DFT results

## melt-quenched amorphous Fe71Mo11B18
r2SCAN meta-GGA results
remark: a learned potential made the glass
harmonic heat capacity (100 K): 0.219 J/(g K)
harmonic heat capacity (150 K): 0.308 J/(g K)
harmonic heat capacity (200 K): 0.360 J/(g K)
harmonic heat capacity (250 K): 0.393 J/(g K)
harmonic heat capacity (300 K): 0.414 J/(g K)
harmonic heat capacity (400 K): 0.439 J/(g K)

## glassy Si83N10H7 (at.%, ρ = 2.191 g/cm³)
r²SCAN+rVV10 results
remark: a learned potential made the glass
harmonic heat capacity (100 K): 0.296 J/(g K)
harmonic heat capacity (150 K): 0.471 J/(g K)
harmonic heat capacity (200 K): 0.600 J/(g K)
harmonic heat capacity (250 K): 0.692 J/(g K)
harmonic heat capacity (300 K): 0.757 J/(g K)
harmonic heat capacity (400 K): 0.839 J/(g K)

## melt-quenched amorphous Co88B12
r2SCAN meta-GGA results
remark: a learned potential made the glass; this method failed its lab check
vibrational thermal conductivity at 300 K: 0.96 W/(m K)

## glassy (ZrO2)0.663(La2O3)0.143(HfO2)0.194
r²SCAN+rVV10 results
remark: a learned potential made the glass
harmonic heat capacity (100 K): 0.161 J/(g K)
harmonic heat capacity (150 K): 0.242 J/(g K)
harmonic heat capacity (200 K): 0.303 J/(g K)
harmonic heat capacity (250 K): 0.347 J/(g K)
harmonic heat capacity (300 K): 0.379 J/(g K)
harmonic heat capacity (400 K): 0.417 J/(g K)

## glassy Zr18.18Al18.18O63.64 (at.%), W-for-Zr substitution (WZr), mean of the individual site values
HSE06 hybrid DFT results
remark: this method failed its lab check; a learned potential made the glass
effective correlation energy U (charge +1): 0.77 eV
effective correlation energy U (charge 0): 0.73 eV

## glassy Zr0.54Hf0.38Ba0.08O0.768N0.768
r²SCAN+rVV10 results
remark: a learned potential made the glass
harmonic heat capacity (500 K): 0.376 J/(g K)
harmonic heat capacity (600 K): 0.388 J/(g K)

## glassy Ge8Si36Se56
r²SCAN+rVV10 results
remark: a learned potential made the glass
harmonic heat capacity (100 K): 0.228 J/(g K)
harmonic heat capacity (150 K): 0.288 J/(g K)
harmonic heat capacity (200 K): 0.327 J/(g K)
harmonic heat capacity (250 K): 0.352 J/(g K)
harmonic heat capacity (300 K): 0.368 J/(g K)
harmonic heat capacity (400 K): 0.387 J/(g K)

## glassy Ge33Se37S30
r²SCAN+rVV10 results
remark: a learned potential made the glass; this method failed its lab check; its conductivities tend to be low
Allen-Feldman thermal conductivity at 300 K: 0.165 W/(m K)
thermal diffusivity at 300 K: 0.129 mm²/s

## glassy Ge10Sb21Te59Se10
r²SCAN+rVV10 results
remark: a learned potential made the glass
electronic dielectric constant: 18.6
static dielectric constant: 50.4

## glassy (Ta2O5)0.617(TiO2)0.261(Sc2O3)0.122
r²SCAN+rVV10 results
remark: a learned potential made the glass
density: 6.895 g/cm³
Young's modulus: 97.403 GPa
mean coordination of the cations: 5.732
mean bond length: 1.985 Å
formation energy: -3.149 eV/atom

## glassy Si65C6N7H22 (at.%, ρ = 2.010 g/cm³)
r²SCAN+rVV10 results
remark: a learned potential made the glass
Young's modulus: 81.579 GPa
mean bond length: 2.239 Å
formation energy: 0.071 eV/atom
pressure: -0.974 GPa

## glassy Ti33.33O66.67 (at.%), As-for-Ti substitution (AsTi), mean of the individual site values
HSE06 hybrid DFT results
remark: this method failed its lab check; a learned potential made the glass
effective correlation energy U (charge 0): -1.29 eV

## glassy (ZnO)0.57(SiO2)0.22(SnO2)0.21
r2SCAN meta-GGA results
remark: a learned potential made the glass
static dielectric constant: 11.054

## glassy (HfO2)0.408(Al2O3)0.197(SiO2)0.276(Y2O3)0.118
r²SCAN+rVV10 results
remark: a learned potential made the glass
harmonic heat capacity (100 K): 0.162 J/(g K)
harmonic heat capacity (150 K): 0.249 J/(g K)
harmonic heat capacity (200 K): 0.321 J/(g K)
harmonic heat capacity (250 K): 0.378 J/(g K)
harmonic heat capacity (300 K): 0.422 J/(g K)
harmonic heat capacity (400 K): 0.482 J/(g K)

## amorphous Ti53Al47 oxide
r²SCAN+rVV10 results
remark: a learned potential made the glass
electronic dielectric constant: 4.31
static dielectric constant: 22.3

## glassy (Y2O3)0.79(Al2O3)0.16(La2O3)0.05
r²SCAN with HSE06's shift results
remark: a learned potential made the glass
calculated Tauc gap: 5.358 eV
refractive index at 633 nm: 1.955

## glassy Ge17Se83
r2SCAN meta-GGA results
remark: a learned potential made the glass
static dielectric constant: 7.441

## glassy Ge32Sb15Te25Se28
r²SCAN+rVV10 results
remark: a learned potential made the glass; this method failed its lab check; its conductivities tend to be low
Allen-Feldman thermal conductivity (600 K): 0.165 W/(m K)

## amorphous Si26Ag16S58
r²SCAN+rVV10 results
remark: a learned potential made the glass; its conductivities tend to be high
Cahill-Pohl minimum thermal conductivity at 300 K: 0.50 W/(m K)
Cahill-Pohl minimum thermal conductivity at high temperature: 0.52 W/(m K)
longitudinal speed of sound: 3.66 km/s
transverse speed of sound: 1.91 km/s

## glassy Ge35Te65
r²SCAN+rVV10 results
remark: a learned potential made the glass; this method failed its lab check; its conductivities tend to be low
Allen-Feldman thermal conductivity (100 K): 0.133 W/(m K)
Allen-Feldman thermal conductivity (150 K): 0.138 W/(m K)
Allen-Feldman thermal conductivity (200 K): 0.140 W/(m K)
Allen-Feldman thermal conductivity (250 K): 0.141 W/(m K)
Allen-Feldman thermal conductivity (400 K): 0.142 W/(m K)
Allen-Feldman thermal conductivity (500 K): 0.142 W/(m K)

## glassy (Ga2O3)0.466(SiO2)0.366(In2O3)0.061(ZnO)0.107
r2SCAN meta-GGA results
remark: a learned potential made the glass
static dielectric constant: 9.011

## glassy Si49Se51
r²SCAN+rVV10 results
remark: a learned potential made the glass; this method failed its lab check; its conductivities tend to be low
Allen-Feldman thermal conductivity (100 K): 0.153 W/(m K)
Allen-Feldman thermal conductivity (150 K): 0.174 W/(m K)
Allen-Feldman thermal conductivity (200 K): 0.186 W/(m K)
Allen-Feldman thermal conductivity (250 K): 0.193 W/(m K)
Allen-Feldman thermal conductivity (400 K): 0.203 W/(m K)
Allen-Feldman thermal conductivity (500 K): 0.206 W/(m K)

## melt-quenched amorphous Ni48Co29Fe11B12
r2SCAN meta-GGA results
remark: a learned potential made the glass
harmonic heat capacity (100 K): 0.233 J/(g K)
harmonic heat capacity (150 K): 0.322 J/(g K)
harmonic heat capacity (200 K): 0.372 J/(g K)
harmonic heat capacity (250 K): 0.402 J/(g K)
harmonic heat capacity (300 K): 0.421 J/(g K)
harmonic heat capacity (400 K): 0.442 J/(g K)

## amorphous Fe80B8Si7P5
r2SCAN meta-GGA results
remark: a learned potential made the glass; this method failed its lab check
vibrational thermal conductivity at 300 K: 0.90 W/(m K)